Crystal; System; Functional; Remark; net Bader charge of the reacting Si atom at the TS [e]; net Bader charge of the reacting O atom at the TS [e]; net Bader charge of the reacting Mo atom at the TS [e]; net Bader charge of the reacting Cl atom at the TS [e]
a-SiO2 (4.1 OH/nm²); "reaction [C2H3O2]* + MoO2Cl2 → Cl* + [C2H3O2]MoO2Cl at a full inhibitor layer of acetic acid (bound by AcOH + OH* → C2H3O2* + H2O; 3.4 per nm²), 1.45 nm² surface unit cell"; r²SCAN+rVV10; "an unconfirmed saddle; one patch of a glass that a learned potential made; the slab has a lower form"; 3.31; -1.32; 2.55; -0.58